* Ga2GeO5 in Pnnm: derived from the RPA on formation and cohesion (on r2SCAN's orbitals) formation energy per oxygen atom in the random phase approximation -3.25 eV
* MgSn2O5 in C2/c: derived from the RPA on formation and cohesion (on r2SCAN's orbitals) formation energy per oxygen atom in the random phase approximation -3.49 eV
* geikielite (MgTiO3): derived from the RPA on formation and cohesion (on r2SCAN's orbitals) formation energy per oxygen atom in the random phase approximation -5.32 eV
* Sr4LaO(BO3)3 in Cm: derived from the RPA on formation and cohesion (on r2SCAN's orbitals) formation energy per oxygen atom in the random phase approximation -5.74 eV
* Y2Pt2O7 in Fd-3m: derived from the RPA on formation and cohesion (on r2SCAN's orbitals) formation energy per oxygen atom in the random phase approximation -3.48 eV
* Ba3CaTa2O9 in P-3m1: derived from the RPA on formation and cohesion (on r2SCAN's orbitals) formation energy per oxygen atom in the random phase approximation -5.56 eV